{"compound": "monoclinic HfO2", "space_group": "P21/c", "system": "Nb on Hf's site next to interstitial F, charge 0", "method": "DFT-r2SCAN", "remark": "such values missed their lab check", "initial-state O 1s BE shift vs. pristine bulk (one atom, 3.2 Å from defect center) [eV]": 0.55, "initial-state O 1s BE shift vs. pristine bulk (one atom, 3.4 Å from defect center) [eV]": 0.22, "initial-state O 1s BE shift vs. pristine bulk (one atom, 3.6 Å from defect center) [eV]": -0.15, "initial-state O 1s BE shift vs. pristine bulk (one atom at 3.9 Å from the defect center, lower-valued of 2 distinct environments there) [eV]": -0.16, "initial-state chemical shift of the oxygen 1s binding energy, referenced to the perfect lattice, for the atom with the higher value of 2 distinct kinds lying 3.9 Å from the centre of the defect [eV]": 0.34}
{"compound": "the reaction Ru(dmbd)(CO)3* → Ru(CO)3* + dmbd* on Al-terminated RuAl(100) precovered with 6.2 CH3 per nm²", "system": "1.61 nm² cell, dmbd: 2,3-dimethylbutadiene", "method": "r2SCAN+rVV10//rev-vdW-DF2", "remark": "the same calculation in rev-vdW-DF2 missed its lab check on clean surfaces' barriers; a lower path may have been missed; DFT didn't follow the whole path", "activation energy from the adsorbed reactant [eV]": 1.48, "energy of the activated complex relative to the reactant in the gas phase [eV]": 0.63}